DFT results

[PBEsol] ordered In0.5Ga0.5Se, 2D sheet: hole mass (harmonic mean over directions) = 3.174 m_e